Calculated properties

Task: estimate the DFT (r2SCAN) result for Ti4CoAg (space group P4/mmm).
Answer: lowest Γ-point phonon frequency excluding acoustic modes (imaginary reported as negative) 95.15 cm^-1

Task: estimate the DFT (r2SCAN) result for tetragonal CuAgZnGeS4 (space group #82).
Answer: volume per atom 20 Å3/atom

Task: estimate the hybrid DFT (HSE06) result for triclinic YZr4O9 (space group #1) (P = 7.5 GPa).
Answer: volume per atom 12 Å3/atom

Q: What does MACE-MPA-0 (machine-learned potential) give for hexagonal diamond elemental tin (space group #194) (biaxial ε∥ = -0.5%, (0001) plane)?
A: The E_strained − E_unstrained is 0.400 meV/atom and the mean in-plane stress (negative in compression) is -0.362 GPa.